DFT results

At the r2SCAN+rVV10 level, an Y adatom on bare InP(110) (remark: a lower site may have been missed; the adatom is metastable, as it's lower once it enters or rearranges the surface; it lies within the top layers, so is no ordinary adatom) shows a shortest distance to an P atom at the most stable adsorption site of 2.67 angstrom, a perpendicular height over the clean surface's highest atom, in the most favorable site of 0.19 angstrom, a Bader charge at the most stable site of 1.73 e and an absolute value of the Hirshfeld-projected spin moment on the adatom, most stable site of 0.03 μ_B.